According to r2SCAN+rVV10, 1T-HfSe₂ has a lattice constant a of 3.752 Å and a lattice constant c of 6.209 Å. Experiment gives it a = 3.747 Å. According to PET-OMAD-S (machine-learned potential), Ga₇N₃Sb₄ (R3) has an energy of formation of -0.04 eV/atom. At the r2SCAN level, substitutional selenium on the arsenic site in Cu₃AsS₄ (P-43m) (site fraction 1/4) shows a lattice constant a of 5.277 Å, a mean distance from the doped site to its 4 nearest neighbours of 2.458 Å and a change in volume per atom of 0.991 %. According to r2SCAN-L, Sr₂Ir₄InGe₃ (C222) has a density of states within about 0.4 eV of the Fermi level of 0.442 states/eV per atom. According to r2SCAN, the La₂Fe₂Al₂C (010) surface (C2/m) (8.4 Å thick film) has a density of states within about 0.2 eV of the Fermi level of 0.860 states/eV per atom. According to HSEsol, the RhNi₃ (111) surface (Pm-3m) (6.2 Å thick film) has a net moment of 1.03 μB/atom. According to HSE06, the CaInF₆ (001) surface (Fm-3m) (17.2 Å thick film) has a density of states within about 0.2 eV of the Fermi level of 1.510 states/eV per atom. At the PBEsol level, the Y₂Pd₆B (0001) surface (R-3m) (18.5 Å thick film) shows a work function of 4.37 eV. At the PET-MAD-S 1.6 (machine-learned potential) level, BaRuRhP₂ (I-4m2) shows a volume of 20.0 Å³/atom. At the r2SCAN level, the (11-20) surface of AuInSb (P3m1) (12.2 Å film) shows a density of states within about 0.2 eV of the Fermi level of 0.442 states/eV per atom. At the PBEsol level, Hf₂MoSi₂ (P4/mbm) shows a bulk modulus of 187 GPa. According to PBEsol, a neutral tungsten vacancy defect in WSi₅C₆ (Pmm2) (supercell size: 48 atoms, reference: pure elements) has a defect formation energy of 2.16 eV.